{"compound": "Cd3ZnMg6", "space_group": "Cm", "method": "LDA", "remark": "doubtful: it includes the strain energy of another functional's geometry", "mixing energy relative to Mg3Zn2 and Mg3Cd2 in the Immm structure [meV/atom]": 8.652}